{"compound": "antipolar orthorhombic (Pbca) ZrO2 with Si on 6.25% of the cation sites", "system": "clamped to the polar phase's (111) plane at 0% biaxial strain, in its own lowest orientation, one quasi-random Zr30Si2O64 cell", "method": "r²SCAN", "remark": "not checked against measurements", "relative energy with respect to the ferroelectric Pca2_1 film [meV per formula unit]": 36.1}
{"compound": "Al-doped polar orthorhombic Hf0.5Zr0.5O2 (Pca2₁) with Al on 6.25% of cation sites and charge-compensating vacancies on 1.56% of O sites", "system": "epitaxially strained to the (111) plane of the polar phase at +1% biaxial strain, in its own lowest-energy orientation, single Hf15Zr15Al2O63 SQS", "method": "HSE06 on r²SCAN+rVV10 geometries", "remark": "not checked against measurements", "relative energy with respect to the ferroelectric Pca2_1 film [meV per formula unit]": 0.0}
{"compound": "vacancy-compensated Sr-doped ZrO2 (monoclinic, P21/c) with 3.12% Sr on cation sites and 1.56% vacancies on O sites", "system": "epitaxially strained to the (001) plane of the polar phase at -2% biaxial strain, in its own lowest-energy orientation, single Zr31SrO63 SQS", "method": "PBEsol", "remark": "not checked against measurements", "relative energy with respect to the ferroelectric Pca2_1 film [meV per formula unit]": -27.6}
{"compound": "antipolar Pbca phase of HfO2 with Al substituted on 6.25% of the cation sites and 1.56% of the O sites vacant for charge compensation", "system": "epitaxially strained to the (001) plane of the polar phase at -2% biaxial strain, in its own lowest-energy orientation, single Hf30Al2O63 SQS", "method": "LDA", "remark": "not checked against measurements", "relative energy with respect to the ferroelectric Pca2_1 film [meV per formula unit]": -27.2}
{"compound": "antipolar Pbca phase of Hf0.5Zr0.5O2 with Y substituted on 6.25% of the cation sites and 1.56% of the O sites vacant for charge compensation", "system": "epitaxially strained to the (001) plane of the polar phase at -1% biaxial strain, in its own lowest-energy orientation, single Hf15Zr15Y2O63 SQS", "method": "r²SCAN", "remark": "not checked against measurements", "relative energy with respect to the ferroelectric Pca2_1 film [meV per formula unit]": -14.4}
{"compound": "HfO2 with the monoclinic P21/c crystal structure", "system": "epitaxial constraint: polar phase (001), biaxial strain -2%, orientation chosen by lowest energy for this phase", "method": "PBEsol", "remark": "not checked against measurements", "relative energy with respect to the ferroelectric Pca2_1 film [meV per formula unit]": -51.6}
{"compound": "antipolar o-HfO2 (Pbca) with Si substituted at 6.25% of the cation sites", "system": "epitaxially strained to the (001) plane of the polar phase at -3% biaxial strain, in its own lowest-energy orientation, single Hf30Si2O64 SQS", "method": "r²SCAN+rVV10", "remark": "not checked against measurements", "relative energy with respect to the ferroelectric Pca2_1 film [meV per formula unit]": -30.8}
{"compound": "Mg-doped tetragonal (P42/nmc) HfO2 with Mg on 3.12% of cation sites and compensating vacancies on 1.56% of O sites", "system": "epitaxially strained to the (001) plane of the polar phase at 0% biaxial strain, in its own lowest-energy orientation, single Hf31MgO63 SQS", "method": "r²SCAN", "remark": "the same calculation in r2SCAN+rVV10 missed its lab check; the tetragonal cell is distorted, and is tetragonal only on average", "relative energy with respect to the ferroelectric Pca2_1 film [meV per formula unit]": 60.6}
{"compound": "antipolar Pbca phase of HfO2 with Sr substituted on 3.12% of the cation sites and 1.56% of the O sites vacant for charge compensation", "system": "epitaxially strained to the (111) plane of the polar phase at -2% biaxial strain, in its own lowest-energy orientation, single Hf31SrO63 SQS", "method": "r²SCAN+rVV10", "remark": "not checked against measurements", "relative energy with respect to the ferroelectric Pca2_1 film [meV per formula unit]": -28.1}
{"compound": "Ba-doped tetragonal (P42/nmc) ZrO2 with Ba on 3.12% of cation sites and compensating vacancies on 1.56% of O sites", "system": "epitaxially strained to the (001) plane of the polar phase at -3% biaxial strain, in its own lowest-energy orientation, single Zr31BaO63 SQS", "method": "r²SCAN+rVV10", "remark": "this method missed its lab check", "relative energy with respect to the ferroelectric Pca2_1 film [meV per formula unit]": 6.3}
{"compound": "vacancy-compensated Sc-doped ZrO2 (monoclinic, P21/c) with 6.25% Sc on cation sites and 1.56% vacancies on O sites", "system": "epitaxially strained to the (001) plane of the polar phase at -3% biaxial strain, in its own lowest-energy orientation, single Zr30Sc2O63 SQS", "method": "LDA", "remark": "not checked against measurements", "relative energy with respect to the ferroelectric Pca2_1 film [meV per formula unit]": -24.3}
{"compound": "Sc-doped polar orthorhombic Hf0.5Zr0.5O2 (Pca2₁) with Sc on 6.25% of cation sites and charge-compensating vacancies on 1.56% of O sites", "system": "epitaxially strained to the (111) plane of the polar phase at +1% biaxial strain, in its own lowest-energy orientation, single Hf15Zr15Sc2O63 SQS", "method": "PBEsol", "remark": "not checked against measurements", "relative energy with respect to the ferroelectric Pca2_1 film [meV per formula unit]": 0.0}
{"compound": "polar orthorhombic (Pca21) ZrO2 with Ce on 6.25% of the cation sites", "system": "epitaxially strained to the (111) plane of the polar phase at 0% biaxial strain, in its own lowest-energy orientation, single Zr30Ce2O64 SQS", "method": "HSE06 on r²SCAN+rVV10 geometries", "remark": "not checked against measurements", "relative energy with respect to the ferroelectric Pca2_1 film [meV per formula unit]": 0.0}
{"compound": "Ba-doped polar orthorhombic HfO2 (Pca2₁) with Ba on 3.12% of cation sites and charge-compensating vacancies on 1.56% of O sites", "system": "epitaxially strained to the (111) plane of the polar phase at -2% biaxial strain, in its own lowest-energy orientation, single Hf31BaO63 SQS", "method": "LDA", "remark": "not checked against measurements", "relative energy with respect to the ferroelectric Pca2_1 film [meV per formula unit]": 0.0}
{"compound": "vacancy-compensated Ca-doped Hf0.5Zr0.5O2 (monoclinic, P21/c) with 3.12% Ca on cation sites and 1.56% vacancies on O sites", "system": "epitaxially strained to the (111) plane of the polar phase at 0% biaxial strain, in its own lowest-energy orientation, single Zr16Hf15CaO63 SQS", "method": "r²SCAN+rVV10", "remark": "not checked against measurements; the monoclinic phase is strongly distorted", "relative energy with respect to the ferroelectric Pca2_1 film [meV per formula unit]": 49.1}
{"compound": "Al-doped tetragonal (P42/nmc) ZrO2 with Al on 6.25% of cation sites and compensating vacancies on 1.56% of O sites", "system": "epitaxially strained to the (111) plane of the polar phase at 0% biaxial strain, in its own lowest-energy orientation, single Zr30Al2O63 SQS", "method": "r²SCAN+rVV10", "remark": "this method missed its lab check", "relative energy with respect to the ferroelectric Pca2_1 film [meV per formula unit]": 0.5}
{"compound": "polar orthorhombic (Pca21) HfO2 with Ce on 6.25% of the cation sites", "system": "clamped to the polar phase's (111) plane at -2% biaxial strain, in its own lowest orientation, one quasi-random Hf30Ce2O64 cell", "method": "HSE06 on r²SCAN+rVV10 geometries", "remark": "not checked against measurements", "relative energy with respect to the ferroelectric Pca2_1 film [meV per formula unit]": -0.5}
{"compound": "Ti-substituted Hf0.5Zr0.5O2 (monoclinic, P21/c) with a Ti cation fraction of 6.25%", "system": "epitaxially strained to the (001) plane of the polar phase at +2% biaxial strain, in its own lowest-energy orientation, single Hf15Zr15Ti2O64 SQS", "method": "r²SCAN+rVV10", "remark": "not checked against measurements", "relative energy with respect to the ferroelectric Pca2_1 film [meV per formula unit]": -68.9}
{"compound": "antipolar Pbca phase of ZrO2 with Y substituted on 6.25% of the cation sites and 1.56% of the O sites vacant for charge compensation", "system": "epitaxially strained to the (001) plane of the polar phase at -2% biaxial strain, in its own lowest-energy orientation, single Zr30Y2O63 SQS", "method": "LDA", "remark": "not checked against measurements", "relative energy with respect to the ferroelectric Pca2_1 film [meV per formula unit]": -39.4}
{"compound": "monoclinic (P21/c) ZrO2", "system": "clamped to the polar phase's (001) plane at +1% biaxial strain, in its own lowest orientation", "method": "r²SCAN+rVV10", "remark": "not checked against measurements", "relative energy with respect to the ferroelectric Pca2_1 film [meV per formula unit]": -33.9}
{"compound": "monoclinic (P21/c) HfO2 with uncompensated vacancies on 3.12% of the O sites", "system": "clamped to the polar phase's (001) plane at 0% biaxial strain, in its own lowest orientation, Hf32O62 cell", "method": "r²SCAN", "remark": "not checked against measurements", "relative energy with respect to the ferroelectric Pca2_1 film [meV per formula unit]": -44.9}
{"compound": "antipolar orthorhombic (Pbca) ZrO2 with Mg on 3.12% of the cation sites and compensating vacancies on 1.56% of the O sites", "system": "clamped to the polar phase's (001) plane at +3% biaxial strain, in its own lowest orientation, one quasi-random Zr31MgO63 cell", "method": "LDA", "remark": "not checked against measurements", "relative energy with respect to the ferroelectric Pca2_1 film [meV per formula unit]": -28.2}
{"compound": "antipolar Pbca phase of Hf0.5Zr0.5O2 with Mg substituted on 3.12% of the cation sites and 1.56% of the O sites vacant for charge compensation", "system": "epitaxially strained to the (111) plane of the polar phase at -2% biaxial strain, in its own lowest-energy orientation, single Zr16Hf15MgO63 SQS", "method": "HSE06 on r²SCAN+rVV10 geometries", "remark": "not checked against measurements", "relative energy with respect to the ferroelectric Pca2_1 film [meV per formula unit]": -14.5}
{"compound": "monoclinic (P21/c) Hf0.5Zr0.5O2 with Ge on 6.25% of the cation sites", "system": "clamped to the polar phase's (001) plane at +1% biaxial strain, in its own lowest orientation, one quasi-random Hf15Zr15Ge2O64 cell", "method": "r²SCAN+rVV10", "remark": "not checked against measurements", "relative energy with respect to the ferroelectric Pca2_1 film [meV per formula unit]": -35.9}